PET-OMat-S (machine-learned potential) predicts that a neutral V-on-Al antisite (next to 7 Fe and 7 V) in V3Fe3Al2 in R3m (32-atom cell, from the pure elements) has a formation energy of 0.65 eV. r2SCAN meta-GGA predicts that Al substituting for Mn ($\mathrm{Al_{Mn}}$) in TlCuMnSe$_{2}$ in I$\bar{4}$m2 (1/5 substitution) (remark: not the ground state) has a net spin moment of the cell of 19.04 μB and a largest spin moment on one atom of 4.260 μB. BEEF-vdW gives In$_{7}$Al$_{28}$As$_{12}$S$_{2}$Sb$_{21}$ in P1 (near configuration) (remark: doubtful: it includes the strain energy of another functional's geometry) an interaction energy of the pair (negative for attraction) of -0.091 eV. r2SCAN+D3(BJ) predicts that a neutral missing In atom ($\mathrm{v_{In}}$) (site 2 of 3) in Sc$_{2}$In$_{3}$Ga$_{3}$N$_{8}$ in Cm (32-atom cell, μ$_{i}$ = μ$_{i}$(pure element)) (remark: doubtful: it includes the strain energy of another functional's geometry) has a formation energy of 6.26 eV. r2SCAN meta-GGA predicts that LaIr$_{2}$SiGe in I2$_{1}$2$_{1}$2$_{1}$ has a density of 11.40 g/cm³, a mean distance to the nearest neighbour of 2.609 Å, a lattice constant a of 5.999 Å, a lattice constant b of 6.014 Å, a lattice constant c of 20.15 Å and a mean distance from Ge to its 4 nearest neighbours of 2.498 Å. HSE06+D3(BJ) predicts that S substituting for Te in VPt2Se4Te2 in C2/m (1 in 6) has a density of states within about 0.4 eV of the Fermi level of 0.146 states/eV per atom, a spin polarisation near the Fermi level of 16.01 %, a net spin moment of the cell of 3.847 μB and a largest spin moment on one atom of 1.856 μB. GGA-PBEsol predicts that a (100)-oriented film of Ta$_{4}$Cr (thickness ≈ 7 Å, indexed as {210} in the underlying cubic cell, V substituted for the outermost Ta) (remark: doubtful) has a largest spin moment on one atom of 0.637 μB. SG4 gives a neutral missing Sn atom ($\mathrm{v_{Sn}}$) (site 1 of 2) in AgSn$_{2}$Sb$_{3}$ in Cc (36-atom cell, μ$_{i}$ = μ$_{i}$(pure element)) (remark: doubtful: it includes the strain energy of another functional's geometry) a formation energy of 0.98 eV. HISS predicts that Hf substituting for Ca ($\mathrm{Hf_{Ca}}$) (site 2 of 3) in Ca$_{2}$MgAg$_{3}$ in P$\bar{3}$m1 (1/12 substitution) has a density of states within about 0.4 eV of the Fermi level of 0.444 states/eV per atom. HSE06 hybrid DFT predicts that the (10$\bar{1}$0) face of SrPt$_{2}$Ge in P6$_{3}$/mmc (3.8 Å thick film) has a calculated band gap of 0.00 eV. GGA-PBEsol predicts that the (100) face of In$_{2}$AlPSb$_{2}$ in I$\bar{4}$m2 (8.8 Å thick film) has an electron affinity of 3.99 eV. r2SCAN meta-GGA predicts that a neutral N interstitial in PdCuIn4 in I422 (24-atom cell) (remark: doubtful) has a density of states within about 0.4 eV of the Fermi level of 0.322 states/eV per atom. r2SCAN meta-GGA gives Sc7Te in Cmcm a lattice constant a of 3.616 Å, a lattice constant b of 11.56 Å and a lattice constant c of 18.67 Å. r2SCAN meta-GGA gives the (010) face of Sr$_{2}$Pt$_{2}$InSn$_{3}$ in Cm (8.9 Å thick film) a mean distance to the nearest neighbour of 2.812 Å, a distance between the film's outermost nuclei of 7.017 Å and a shortest distance between two atoms of 2.667 Å. HSE06 hybrid DFT predicts that a neutral Ga antisite on the Si site ($\mathrm{Ga_{Si}}$) in BaCaGa$_{2}$Si$_{2}$ in P6$_{3}$/mmc (36-atom cell, μ$_{i}$ = μ$_{i}$(pure element)) (remark: doubtful: it includes the strain energy of another functional's geometry) has a formation energy of -0.18 eV. GGA-PBEsol predicts that CsMnBr$_{3}$ in P6$_{3}$/mmc (remark: not the ground state) has a bulk modulus of 15 GPa. r2SCAN+D3(BJ) gives Mo2 S1 Se7 Ti1 W1 in P1 (closely spaced dopants) a density of states within about 0.4 eV of the Fermi level of 0.327 states/eV per atom and an interaction energy of the pair (negative for attraction) of 0.028 eV. PET-OMat-S (machine-learned potential) gives Ni$_{5}$In in Cmmm (remark: without LO-TO splitting) a highest zone-center phonon frequency of 259 cm-1. GGA-PBEsol predicts that Ti7PtAg4 in C2/m has a volume of 16.1 Å³/atom. r2SCAN meta-GGA gives the (001) surface of Ni2Cu in I41/amd (10.5 Å film) a mean distance to the nearest neighbour of 2.435 Å, a distance between the film's outermost nuclei of 8.773 Å and a shortest distance between two atoms of 2.396 Å. GGA-PBEsol predicts that Al substituting for Ge in HfGeS in P4/nmm (1 in 8) has a density of states within about 0.4 eV of the Fermi level of 0.169 states/eV per atom. r2SCAN meta-GGA gives Cd substituting for Zn ($\mathrm{Cd_{Zn}}$) in ZnAl in P4/mmm (1/16 substitution) a density of states within about 0.4 eV of the Fermi level of 0.313 states/eV per atom. r2SCAN meta-GGA gives the (110) surface of Ca2BiAs in P4/mmm (12.5 Å film) a density of states within about 0.2 eV of the Fermi level of 0.504 states/eV per atom. r2SCAN+D3(BJ) predicts that Li substituting for Cu in chalcopyrite CuInS2 in I-42d (1 in 8) has a substitution energy of -2.01 eV.